DFT results

| crystal | system | functional | remark | result |
|---|---|---|---|---|
| surface reaction cyclo[CH2CH2CH2CH2CH2CH2CHCH](ads) → cyclo[CH2CH2CH2CHCH2CH2CHCH](ads) + H(ads) on Rh(211) | - | harmonic transition-state theory on RPBE//rev-vdW-DF2 | - | base-10 logarithm of the forward reaction rate constant in s⁻¹ at 200 °C 2.3; base-10 logarithm of the forward reaction rate constant in s⁻¹ at 300 °C 4.0; base-10 logarithm of the forward reaction rate constant in s⁻¹ at 400 °C 5.2; log10(k_rev/s⁻¹) at 300 °C, per site at unit coverages 9.5; reactive sticking coefficient at 300 °C (log10) -7.1 |
| reaction Al(iPr-amd)I* → AlI* + iPr-amd* on Al/Ni-terminated NiAl(110) | iPr-amd: N,N'-diisopropylacetamidinate | harmonic transition-state theory on optB88-vdW//rev-vdW-DF2 | the same calculation in rev-vdW-DF2 missed its lab check on barriers; a bond is so stretched that an adsorbate may be little more than its pieces; the saddle has no imaginary mode on a rigid slab; the barrier may be far too high, as the path may not begin at the reactant's lowest pose; DFT didn't follow the whole path | base-10 logarithm of the forward reaction rate constant in s⁻¹ at 200 °C 0.9; base-10 logarithm of the forward reaction rate constant in s⁻¹ at 300 °C 2.7; base-10 logarithm of the forward reaction rate constant in s⁻¹ at 400 °C 4.0 |
| cyclo[C(C(C)(CH3))CHCHC(CH2)CHCH](ads) + O(ads) → cyclo[C(C(C)(CH2))CHCHC(CH2)CHCH](ads) + OH(ads) on Ru(0001) | - | harmonic transition-state theory on r2SCAN+rVV10//rev-vdW-DF2 | the same calculation in rev-vdW-DF2 missed its lab check on barriers; the barrier may be too low, as DFT didn't follow the whole path | log10(kf/s⁻¹) at 200 °C, per site at unit coverages -3.7; log10(kf/s⁻¹) at 300 °C, per site at unit coverages -0.8; log10(kf/s⁻¹) at 400 °C, per site at unit coverages 1.2; log10(k_rev/s⁻¹) at 300 °C, per site at unit coverages 6.3 |
| CH3CH(CH2)OH* dissociation to CH3C(CH2)OH* + H* at the (110) surface of molybdenum | - | harmonic transition-state theory on optB88-vdW//rev-vdW-DF2 | the same calculation in rev-vdW-DF2 missed its lab check on barriers | base-10 logarithm of the forward reaction rate constant in s⁻¹ at 200 °C 10.4; base-10 logarithm of the forward reaction rate constant in s⁻¹ at 300 °C 10.8; base-10 logarithm of the forward reaction rate constant in s⁻¹ at 400 °C 11.1; log10(k_rev/s⁻¹) at 300 °C, per site at unit coverages 5.6 |
| the reaction CuCl* → Cu* + Cl* on Al-terminated θ-CuAl2(001) precovered with 3.4 CH3CH(CH2)CH3 per nm² | 1.46 nm² cell | harmonic transition-state theory on rev-vdW-DF2 | this method missed its lab check on clean surfaces' barriers; the surface itself rearranges; the layer rearranges into a higher form than its reference, and a lower one may exist; no saddle, as the path falls straight to the products | base-10 logarithm of the forward reaction rate constant in s⁻¹ at 200 °C 10.2; base-10 logarithm of the forward reaction rate constant in s⁻¹ at 300 °C 10.5; base-10 logarithm of the forward reaction rate constant in s⁻¹ at 400 °C 10.7; log10(k_rev/s⁻¹) at 300 °C, per site at unit coverages 5.0; log10 of the unblocked reaction probability per gas-surface encounter at 300 °C (no blocking by the layer) 0.0 |
| reaction Ir(MeCp)* + O* → Ir* + cyclo[C(CH3)(O)CHCHCHCH]* on Ir(211) | - | harmonic transition-state theory on r2SCAN+rVV10//rev-vdW-DF2 | the same calculation in rev-vdW-DF2 missed its lab check on barriers; the saddle is only one stage's, and another may be higher; the barrier may be too low, as DFT didn't follow the whole path; DFT didn't follow the whole path | log10(kf/s⁻¹) at 200 °C, per site at unit coverages -25.7; log10(kf/s⁻¹) at 300 °C, per site at unit coverages -19.1; log10(kf/s⁻¹) at 400 °C, per site at unit coverages -14.5; log10(k_rev/s⁻¹) at 300 °C, per site at unit coverages -9.3 |
| the reaction AlH2Cl* → AlH2* + Cl* on W(110) | - | harmonic transition-state theory on RPBE//rev-vdW-DF2 | the barrier may be far too high, as the path may not begin at the reactant's lowest pose | base-10 logarithm of the forward reaction rate constant in s⁻¹ at 200 °C 1.9; base-10 logarithm of the forward reaction rate constant in s⁻¹ at 300 °C 3.7; base-10 logarithm of the forward reaction rate constant in s⁻¹ at 400 °C 5.0; log10(k_rev/s⁻¹) at 300 °C, per site at unit coverages 6.8; reactive sticking coefficient at 300 °C (log10) 0.0 |
| reaction Ir(acac)(CO)2* + H* → Ir(CO)2* + Hacac* on Al/Ir-terminated IrAl(110) | Hacac: acetylacetone (enol), acac: acetylacetonate | harmonic transition-state theory on rev-vdW-DF2 | this method missed its lab check on barriers; the saddle is only one stage's, and another may be higher; DFT didn't follow the whole path | log10(kf/s⁻¹) at 200 °C, per site at unit coverages -2.1; log10(kf/s⁻¹) at 300 °C, per site at unit coverages 0.3; log10(kf/s⁻¹) at 400 °C, per site at unit coverages 2.0; log10(k_rev/s⁻¹) at 300 °C, per site at unit coverages 2.1 |
| dissociation of MoO2Cl2* into MoOCl2* and O* on Si-terminated hexagonal MoSi2(10-11) | - | harmonic transition-state theory on r2SCAN+rVV10//rev-vdW-DF2 | the same calculation in rev-vdW-DF2 missed its lab check on barriers; the barrier may be too low, as DFT didn't follow the whole path | base-10 logarithm of the forward reaction rate constant in s⁻¹ at 200 °C -0.9; base-10 logarithm of the forward reaction rate constant in s⁻¹ at 300 °C 1.5; base-10 logarithm of the forward reaction rate constant in s⁻¹ at 400 °C 3.2; log10(k_rev/s⁻¹) at 300 °C, per site at unit coverages -1.8; reactive sticking coefficient at 300 °C (log10) 0.0 |
| bond scission of adsorbed CH2NH that gives CH2* and NH* on the Si-terminated (10-12) surface of NbSi2 | - | harmonic transition-state theory on RPBE//rev-vdW-DF2 | the surface itself rearranges | base-10 logarithm of the forward reaction rate constant in s⁻¹ at 200 °C 3.0; base-10 logarithm of the forward reaction rate constant in s⁻¹ at 300 °C 4.8; base-10 logarithm of the forward reaction rate constant in s⁻¹ at 400 °C 6.1; log10(k_rev/s⁻¹) at 300 °C, per site at unit coverages -4.2; reactive sticking coefficient at 300 °C (log10) -3.8 |
| SiH2CH3* dissociation into CH3* and SiH2* on the Co/Si-terminated CoSi(100) surface | - | harmonic transition-state theory on rev-vdW-DF2 | this method missed its lab check on barriers | base-10 logarithm of the forward reaction rate constant in s⁻¹ at 200 °C 3.8; base-10 logarithm of the forward reaction rate constant in s⁻¹ at 300 °C 5.2; base-10 logarithm of the forward reaction rate constant in s⁻¹ at 400 °C 6.2; log10(k_rev/s⁻¹) at 300 °C, per site at unit coverages 7.7 |
| the reaction cyclo[CH(SiCl3)CHCHCHCH]* → cyclo[CH(SiCl2)CHCHCHCH]* + Cl* on Si-terminated C54-TiSi2(111) | - | harmonic transition-state theory on RPBE//rev-vdW-DF2 | the reactant is unbound in this method, so this means little | base-10 logarithm of the forward reaction rate constant in s⁻¹ at 200 °C 4.5; base-10 logarithm of the forward reaction rate constant in s⁻¹ at 300 °C 6.3; base-10 logarithm of the forward reaction rate constant in s⁻¹ at 400 °C 7.5 |
| scission of CH3NH* into CH2NH* and H* on the (011) face of IrSi terminated by Si (axes b < a < c) | - | harmonic transition-state theory on optB88-vdW//rev-vdW-DF2 | the same calculation in rev-vdW-DF2 missed its lab check on barriers | base-10 logarithm of the forward reaction rate constant in s⁻¹ at 200 °C 3.9; base-10 logarithm of the forward reaction rate constant in s⁻¹ at 300 °C 5.3; base-10 logarithm of the forward reaction rate constant in s⁻¹ at 400 °C 6.2; log10(k_rev/s⁻¹) at 300 °C, per site at unit coverages 10.9 |
| surface reaction SiH3N(C(CH3)(NCH3))(CH3)(ads) → SiH2N(C(CH3)(NCH3))(CH3)(ads) + H(ads) on δ-Ni2Si(100) (Ni termination, b < a < c setting) | - | harmonic transition-state theory on RPBE//rev-vdW-DF2 | it probably has a faster way to split | base-10 logarithm of the forward reaction rate constant in s⁻¹ at 200 °C 12.2; base-10 logarithm of the forward reaction rate constant in s⁻¹ at 300 °C 12.3; base-10 logarithm of the forward reaction rate constant in s⁻¹ at 400 °C 12.4; log10(k_rev/s⁻¹) at 300 °C, per site at unit coverages 13.1; reactive sticking coefficient at 300 °C (log10) 0.0 |
| elementary step CH2C* + * → CH2* + C* on Cu(111) | - | harmonic transition-state theory on r2SCAN+rVV10//rev-vdW-DF2 | the same calculation in rev-vdW-DF2 missed its lab check on barriers | base-10 logarithm of the forward reaction rate constant in s⁻¹ at 200 °C -13.5; base-10 logarithm of the forward reaction rate constant in s⁻¹ at 300 °C -9.0; base-10 logarithm of the forward reaction rate constant in s⁻¹ at 400 °C -5.8; log10(k_rev/s⁻¹) at 300 °C, per site at unit coverages 9.9 |
| splitting of surface-bound MoN(CO) into surface-bound Mo(CO) and one nitrogen adatom on the (001) face of beta-Mo2N terminated by molybdenum and nitrogen | - | harmonic transition-state theory on r2SCAN+rVV10//rev-vdW-DF2 | the same calculation in rev-vdW-DF2 missed its lab check on barriers; the saddle has no imaginary mode on a rigid slab | base-10 logarithm of the forward reaction rate constant in s⁻¹ at 200 °C 4.8; base-10 logarithm of the forward reaction rate constant in s⁻¹ at 300 °C 6.1; base-10 logarithm of the forward reaction rate constant in s⁻¹ at 400 °C 7.1; log10(k_rev/s⁻¹) at 300 °C, per site at unit coverages 7.6 |
| reaction AlH2(iPr-amd)* → AlH(iPr-amd)* + H* on Co(0001) | iPr-amd: N,N'-diisopropylacetamidinate | harmonic transition-state theory on RPBE//rev-vdW-DF2 | - | base-10 logarithm of the forward reaction rate constant in s⁻¹ at 200 °C 3.5; base-10 logarithm of the forward reaction rate constant in s⁻¹ at 300 °C 5.0; base-10 logarithm of the forward reaction rate constant in s⁻¹ at 400 °C 6.1; reactive sticking coefficient at 300 °C (log10) -14.3 |
| the reaction ZrCl4* + H* → ZrCl3* + HCl* on Si-terminated ZrSi2(021) (axes c < a < b) | - | harmonic transition-state theory on optB88-vdW//rev-vdW-DF2 | the same calculation in rev-vdW-DF2 missed its lab check on barriers; the saddle is mainly another motion than the bond's breaking | log10(kf/s⁻¹) at 200 °C, per site at unit coverages -1.9; log10(kf/s⁻¹) at 300 °C, per site at unit coverages 0.9; log10(kf/s⁻¹) at 400 °C, per site at unit coverages 2.8; log10(k_rev/s⁻¹) at 300 °C, per site at unit coverages 11.4 |
| the reaction SiH2Cl2* → SiHCl2* + H* on Ni/Si-terminated NiSi(111) | - | harmonic transition-state theory on optB88-vdW//rev-vdW-DF2 | the same calculation in rev-vdW-DF2 missed its lab check on barriers | base-10 logarithm of the forward reaction rate constant in s⁻¹ at 200 °C 8.9; base-10 logarithm of the forward reaction rate constant in s⁻¹ at 300 °C 9.3; base-10 logarithm of the forward reaction rate constant in s⁻¹ at 400 °C 9.7; log10(k_rev/s⁻¹) at 300 °C, per site at unit coverages -0.8; reactive sticking coefficient at 300 °C (log10) -2.4 |
| the reaction CH3OH* → CH3* + OH* on Al/Rh-terminated RhAl(110) | - | harmonic transition-state theory on rev-vdW-DF2 | this method missed its lab check on barriers | base-10 logarithm of the forward reaction rate constant in s⁻¹ at 200 °C -0.6; base-10 logarithm of the forward reaction rate constant in s⁻¹ at 300 °C 1.9; base-10 logarithm of the forward reaction rate constant in s⁻¹ at 400 °C 3.6; log10(k_rev/s⁻¹) at 300 °C, per site at unit coverages -4.0; reactive sticking coefficient at 300 °C (log10) -8.4 |
| CHNH* → CH* + NH* step on ruthenium/silicon-terminated CsCl-type RuSi(110) | - | harmonic transition-state theory on RPBE//rev-vdW-DF2 | - | base-10 logarithm of the forward reaction rate constant in s⁻¹ at 200 °C -2.5; base-10 logarithm of the forward reaction rate constant in s⁻¹ at 300 °C 0.1; base-10 logarithm of the forward reaction rate constant in s⁻¹ at 400 °C 2.0; log10(k_rev/s⁻¹) at 300 °C, per site at unit coverages 2.5 |
| the reaction CN* → C* + N* on Al/Co-terminated CoAl(110) | - | harmonic transition-state theory on r2SCAN+rVV10//rev-vdW-DF2 | the same calculation in rev-vdW-DF2 missed its lab check on barriers; the slab's lower magnetic state isn't used | base-10 logarithm of the forward reaction rate constant in s⁻¹ at 200 °C -9.2; base-10 logarithm of the forward reaction rate constant in s⁻¹ at 300 °C -5.4; base-10 logarithm of the forward reaction rate constant in s⁻¹ at 400 °C -2.7; log10(k_rev/s⁻¹) at 300 °C, per site at unit coverages -5.0 |
| SiBr2_ads → SiBr_ads + Br_ads on silicon-terminated Mo3Si(110) | - | harmonic transition-state theory on rev-vdW-DF2 | this method missed its lab check on barriers | base-10 logarithm of the forward reaction rate constant in s⁻¹ at 200 °C 10.3; base-10 logarithm of the forward reaction rate constant in s⁻¹ at 300 °C 10.7; base-10 logarithm of the forward reaction rate constant in s⁻¹ at 400 °C 11.1; log10(k_rev/s⁻¹) at 300 °C, per site at unit coverages 9.7; reactive sticking coefficient at 300 °C (log10) 0.0 |
| the reaction HCl* + O* → OH* + Cl* on Al-terminated γ-TiAl(110) | - | harmonic transition-state theory on rev-vdW-DF2 | this method missed its lab check on barriers | log10(kf/s⁻¹) at 200 °C, per site at unit coverages 11.0; log10(kf/s⁻¹) at 300 °C, per site at unit coverages 11.1; log10(kf/s⁻¹) at 400 °C, per site at unit coverages 11.2 |
| Al(C2H5)Cl2* dissociation into AlCl2* and C2H5* on the Al/Sc-terminated Al3Sc(111) surface | - | harmonic transition-state theory on optB88-vdW//rev-vdW-DF2 | the same calculation in rev-vdW-DF2 missed its lab check on barriers | base-10 logarithm of the forward reaction rate constant in s⁻¹ at 200 °C 2.9; base-10 logarithm of the forward reaction rate constant in s⁻¹ at 300 °C 4.4; base-10 logarithm of the forward reaction rate constant in s⁻¹ at 400 °C 5.6; log10(k_rev/s⁻¹) at 300 °C, per site at unit coverages 7.2; reactive sticking coefficient at 300 °C (log10) 0.0 |
| reaction Ta((CH3)3CN)(N(CH3)2)2(NH3)* → Ta((CH3)3CN)(N(CH3)2)(NH3)* + N(CH3)2* on N-terminated ε-TaN(10-11) | - | harmonic transition-state theory on r2SCAN+rVV10//rev-vdW-DF2 | the same calculation in rev-vdW-DF2 missed its lab check on barriers; the barrier may be too low, as DFT didn't follow the whole path | base-10 logarithm of the forward reaction rate constant in s⁻¹ at 200 °C 7.4; base-10 logarithm of the forward reaction rate constant in s⁻¹ at 300 °C 8.6; base-10 logarithm of the forward reaction rate constant in s⁻¹ at 400 °C 9.4; log10(k_rev/s⁻¹) at 300 °C, per site at unit coverages -2.3 |